- scandium aluminum nitride ScAl₇N₈ (#8), vanadium replacing aluminum, chemically ordered alloy, 2a site, 4 N neighbors, mean bond length 1.91 Å: HSE06 nearest-neighbour distance dNN of V (neighbour: N), charge -1 2.00 Å, off-centre displacement of the V atom at charge -1 0.12 Å, nearest-neighbour distance dNN of V (neighbour: N), charge -2 2.11 Å, off-centre displacement of the V atom at charge -2 0.15 Å